DFT results

Zn₃BeTe₄ (space group P4̄3m) was studied in r2SCAN+rVV10, where its formation energy equals -0.50 eV per atom.

Within HSE06 hybrid DFT, NaMgAl₃N₄ (space group P1̄) is found to have a volume of 11.4 Å³ per atom.

Within HSE06 hybrid DFT, cadmium metaborate (space group P6₃) is found to have a formation energy of -2.15 eV per atom.

Mg₄RuRh₆P₆ (space group Im3̄m) was studied in DFT (PBEsol), where its volume equals 13.9 Å³ per atom.

The (041) surface of TbFeB4 (space group Pbam) was studied in r2SCAN meta-GGA, where its work function equals 3.87 eV.

BaYCuTe₃ (space group Cmcm) was studied in r2SCAN meta-GGA, where its net magnetic moment equals 0.00 μB per atom.

Ga₂AsP (space group Pmc2₁) was studied in r2SCAN+rVV10, where its bulk modulus equals 82 GPa.

Ta3W2Ni4 (space group I4/mmm) (compare: mixture) was studied in BEEF-vdW, where its formation energy in BEEF-vdW equals -0.235 eV per atom, its spread of the formation energy over BEEF-vdW's ensemble equals 0.029 eV per atom, its spread of the energy above the mixture of its competing phases equals 11 meV per atom and its share of the ensemble in which it lies below the mixture of its competing phases equals 8 %.

Within r2SCAN+rVV10, Ni₂Pd₄AgAu₃ (space group Pmma) (remark: the magnetic order is undecided) is found to have a largest atomic moment of 0.90 μB, a magnetisation of 0.00 T, a size of the spin polarisation at Fermi level of 0.00 % and a lead of parallel spins over the best other order of -2 meV per magnetic atom.

Te2S (space group C2) was studied in HSE06 with spin-orbit coupling, where its calculated band gap equals 0.99 eV.

the Rh₂MnSi(110) surface (space group Fm3̄m) was studied in r2SCAN meta-GGA, where its work function equals 4.70 eV.

Lu₂SeS₂ (space group P3₁21) was studied in r2SCAN+rVV10, where its density equals 6.69 g/cm³, its energy above competing phases equals 30 meV/atom and its cohesive energy equals 5.83 eV/atom.

Within r2SCAN meta-GGA, the Be₈B₂Cl₅F₁₇(010) surface (space group Pm) is found to have a surface energy of 0.01 J/m².

Li₂SnBr₆ (space group P4₂/mnm) was studied in r2SCAN meta-GGA, where its density equals 4.12 g/cm³ and its cohesive energy equals 2.76 eV/atom.

Within r2SCAN meta-GGA, P on S's site in Na4Zn3S5 (space group Pnma) is found to have a room-temperature width of the acceptor's emission band of 0.44 eV and a defect's Huang-Rhys factor of 22.4.

LaZn₃As₃ (space group C2/m) was studied in DFT (PBEsol), where its density equals 6.14 g/cm³, its energy above competing phases equals 37 meV/atom and its states at Fermi level equals 0.20 per eV per atom.